First-principles data

* substitutional Zn on Ni sites at the Σ3 (111)[1-10] STGB in CsCl-structured NiAl, 7.04 solute atoms per nm²: DFT (r2SCAN) min. Zn-Ni interatomic distance, d_min 2.36 Å, min. Zn-Al interatomic distance, d_min 2.56 Å, net Bader charge of the Zn solute atom -0.77 e, expansion normal to the boundary relative to the clean boundary 0.28 Å